Calculated properties

SiTe2 (silicon ditelluride) (I-42d, tetragonal)
functional: GLLB-SC
theoretical lowest direct band-gap energy E_dir: 2.467 eV

BeCd3S4 (I-42m, tetragonal)
functional: PBEsol
mean atomic volume: 21.5 Å^3/atom

Cu2HgGeTe2SSe (Cm, monoclinic)
functional: MS-PBEl
mean atomic volume: 25.2 Å^3/atom

Ti4Rh3Au5 (C2/m)
functional: r²SCAN+rVV10
mean atomic volume: 15.6 Å^3/atom